We ran HSE06 ΔSCF on a Si atom (bonded to 3 O at 1.61 to 1.64 Å and 1 Si at 2.40 Å; 1.2 Å from the defect's centre; 3.3 Å into the amorphous SiO2 from the interface) at an O vacancy (charge 0; 2.7 Å into the amorphous SiO2 from the interface) in a stack of SiO2-covered Si(001) (model #3) (remark: atoms' shifts narrowly missed their lab check; one small model of the interface; the frozen core made Si's shifts 12% too large in test molecules; includes this model's interface dipole) and found that its binding-energy shift of the Si 2p photoemission line from its mean position in the defect-free Si interior is 3.11 eV.